Calculated properties

Calculations on Rb2AgVTe4 (space group Fddd) with r2SCAN+rVV10 yield an electrons per atom (filled shells, Te 5s) of 1.8, a band centre from the valence band top (filled shells, Te 5s) of -10.54 eV, an electrons per atom (filled shells, Te 5p) of 4.7 and a band centre from the valence band top (filled shells, Te 5p) of -1.94 eV. With r2SCAN, we obtain for CuMnVS4 (space group Imma) an electrons per atom (filled shells, Cu 3d) of 9.6, a band centre from the Fermi level (filled shells, Cu 3d) of -2.59 eV, an electrons per atom (filled shells, Mn 3d) of 5.2, a band centre from the Fermi level (filled shells, Mn 3d) of -3.78 eV, an electrons per atom (filled shells, V 3d) of 3.7 and a band centre from the Fermi level (filled shells, V 3d) of -2.29 eV. With r2SCAN+rVV10, we obtain for Y6PdSb2 (space group P-62m) an electrons per atom (filled shells, Sb 5p) of 3.8 and a band centre from the Fermi level (filled shells, Sb 5p) of -3.23 eV. Calculations on Y6Mg5Ge (space group Cmmm) with r2SCAN yield an electrons per atom (filled shells, Y 4d) of 2.4, a band centre from the Fermi level (filled shells, Y 4d) of -1.26 eV, an electrons per atom (filled shells, Ge 4s) of 1.5, a band centre from the Fermi level (filled shells, Ge 4s) of -8.52 eV, an electrons per atom (filled shells, Ge 4p) of 3.3 and a band centre from the Fermi level (filled shells, Ge 4p) of -2.33 eV. Calculations on CsYbCoS3 (space group Cmcm) with r2SCAN+rVV10 yield an electrons per atom (filled shells, Cs 5p) of 6.0, a band centre from the Fermi level (filled shells, Cs 5p) of -8.17 eV, an electrons per atom (filled shells, Yb 5d) of 2.1, an electrons per atom (filled shells, Yb 4f) of 13.3, a band centre from the Fermi level (filled shells, Yb 4f) of -1.53 eV and an electrons per atom (filled shells, Co 3d) of 7.4. Calculations on tin disulfide (space group Fd-3m) with r2SCAN yield an electrons per atom (filled shells, Sn 5s) of 1.2, a band centre from the valence band top (filled shells, Sn 5s) of -7.41 eV, an electrons per atom (filled shells, Sn 5p) of 2.0, an electrons per atom (filled shells, S 3p) of 4.5 and a band centre from the valence band top (filled shells, S 3p) of -1.83 eV. Calculations on NaBaSbS3 (space group P21/c) with r2SCAN+rVV10 yield an electrons per atom (filled shells, Ba 5p) of 6.0, a band centre from the valence band top (filled shells, Ba 5p) of -11.92 eV, an electrons per atom (filled shells, Sb 5s) of 1.7, a band centre from the valence band top (filled shells, Sb 5s) of -8.44 eV, an electrons per atom (filled shells, Sb 5p) of 2.6 and an electrons per atom (filled shells, S 3p) of 5.0. Calculations on Hf2Al6Ge (space group C2/m) with r2SCAN yield an electrons per atom (filled shells, Ge 4p) of 2.6 and a band centre from the Fermi level (filled shells, Ge 4p) of -3.91 eV. With r2SCAN, we obtain for Y2RhAuIn4 (space group Amm2) an electrons per atom (filled shells, In 5s) of 1.1, a band centre from the Fermi level (filled shells, In 5s) of -6.06 eV, an electrons per atom (filled shells, In 5p) of 2.3 and a band centre from the Fermi level (filled shells, In 5p) of -2.94 eV. With r2SCAN, we obtain for Ba2Ag3InGa4 (space group P-4m2) an electrons per atom (filled shells, Ba 5p) of 6.0, a band centre from the Fermi level (filled shells, Ba 5p) of -13.51 eV, an electrons per atom (filled shells, Ag 4d) of 9.7, a band centre from the Fermi level (filled shells, Ag 4d) of -5.05 eV, an electrons per atom (filled shells, In 5s) of 1.1 and a band centre from the Fermi level (filled shells, In 5s) of -5.77 eV. Calculations on ScHfCu10 (space group Pmmm) with r2SCAN yield an electrons per atom (filled shells, Sc 3d) of 1.8, a band centre from the Fermi level (filled shells, Sc 3d) of -2.36 eV, an electrons per atom (filled shells, Hf 5d) of 3.1, a band centre from the Fermi level (filled shells, Hf 5d) of -2.70 eV, an electrons per atom (filled shells, Cu 3d) of 9.7 and a band centre from the Fermi level (filled shells, Cu 3d) of -3.32 eV. With r2SCAN, we obtain for Sr4CuAu3 (space group Pmm2) an electrons per atom (filled shells, Cu 3d) of 9.9, a band centre from the Fermi level (filled shells, Cu 3d) of -2.74 eV, an electrons per atom (filled shells, Au 5d) of 9.9 and a band centre from the Fermi level (filled shells, Au 5d) of -4.79 eV. With r2SCAN+rVV10, we obtain for Au2InTe4 (space group I41/amd) an electrons per atom (filled shells, Au 5d) of 9.6, a band centre from the Fermi level (filled shells, Au 5d) of -4.82 eV, an electrons per atom (filled shells, In 5s) of 1.2, a band centre from the Fermi level (filled shells, In 5s) of -6.08 eV, an electrons per atom (filled shells, In 5p) of 1.7 and an electrons per atom (filled shells, Te 5s) of 1.8. Calculations on Zr5Ru4Cu (space group P4/mmm) with r2SCAN yield an electrons per atom (filled shells, Zr 4d) of 2.9, a band centre from the Fermi level (filled shells, Zr 4d) of -2.71 eV, an electrons per atom (filled shells, Ru 4d) of 7.4, a band centre from the Fermi level (filled shells, Ru 4d) of -2.72 eV, an electrons per atom (filled shells, Cu 3d) of 9.6 and a band centre from the Fermi level (filled shells, Cu 3d) of -3.32 eV. Calculations on Rb3CdNp2O9 (space group P3m1) with r2SCAN+U yield an electrons per atom (filled shells, Rb 4p) of 5.9, a band centre from the valence band top (filled shells, Rb 4p) of -8.76 eV, an electrons per atom (filled shells, Cd 4d) of 9.9, a band centre from the valence band top (filled shells, Cd 4d) of -6.49 eV, an electrons per atom (filled shells, Np 6d) of 1.7 and a band centre from the valence band top (filled shells, Np 6d) of -3.11 eV. With r2SCAN, we obtain for Cs3ThF7 (space group Cm) an electrons per atom (filled shells, Cs 5p) of 5.9, a band centre from the valence band top (filled shells, Cs 5p) of -4.42 eV, an electrons per atom (filled shells, Th 6d) of 1.1, a band centre from the valence band top (filled shells, Th 6d) of -1.58 eV, an electrons per atom (filled shells, Th 5f) of 0.6 and a band centre from the valence band top (filled shells, Th 5f) of -0.74 eV.